Calculated properties

[MACE-MPA-0 (machine-learned potential)] Cs4Sn3PbCl12 (space group Im-3m) (remark: doubtful: the cell and its end members may not have kept one structure): energy of mixing from CsPbCl3 and CsSnCl3 in the Pm-3m structure = 1.761 meV/atom